formula, system, method, remark, result
non-crystalline HfO2 with 6.7 surface OH groups per square nanometer, "reaction SiMe2(nOct)(NMe2) → SiMe2(nOct)* + NMe2* (SiMe2(nOct)(NMe2) = (dimethylamino)dimethyl(octyl)silane), slab cell with a surface area of 2.39 nm²", HSE06-D3(BJ)//r²SCAN+rVV10, not checked against measurements; one patch of a glass that a learned potential made; other bonds change too, reaction energy (from the separated reactants to the adsorbed products) -1.31 eV
non-crystalline SiO2 with 4.1 surface OH groups per square nanometer, "reaction [C8H18O3P]* + Ru(tmm)(CO)3 → [C8H18O3P]Ru(tmm)(CO)2* + CO (Ru(tmm)(CO)3 = tricarbonyl(trimethylenemethane)ruthenium) at a full inhibitor layer of octylphosphonic acid (bound by OctPO3H2 + OH* → PC8H18O3* + H2O; 4.1 per nm²), less one molecule per cell,, slab cell with a surface area of 1.45 nm²", r²SCAN+rVV10, not checked against measurements; one patch of a glass that a learned potential made; the reference layer relaxed to a lower form; the slab has a lower form, reaction energy (from the separated reactants to the adsorbed products) 1.63 eV
clean (0001) facet of Ru, "reaction C2H5S* → C2H5* + S* at a full inhibitor layer of diethyl disulfide (bound by Et2S2 → 2 C2H5S*; 2.5 per nm²), slab cell with a surface area of 1.57 nm²", rev-vdW-DF2//r²SCAN+rVV10, r2SCAN+rVV10 missed its lab check on layers' densities and losses; the products may lie far above their lowest places, reaction energy (to the adsorbed products) 0.03 eV
clean TiN(100), "reaction [C6H5O]* + MoCl5 → Cl* + [C6H5O]MoCl4 at a full inhibitor layer of phenol (bound by phenol → C6H5O* + ½ H2; 5.6 per nm²), less one molecule per cell,, slab cell with a surface area of 1.78 nm²", r²SCAN+rVV10, not checked against measurements, reaction energy (from the separated reactants to the separated products) -0.58 eV
bare Cu(111), "reaction [C6H5O]* + HfCl4 → Cl* + [C6H5O]HfCl3 at a full inhibitor layer of phenol (bound by phenol → C6H5O* + ½ H2; 4.7 per nm²), 1.48 nm² cell", optB88-vdW//r²SCAN+rVV10, not checked against measurements, reaction energy (from the separated reactants to the adsorbed products) -1.15 eV; reaction energy (from the separated reactants to the separated products) -0.23 eV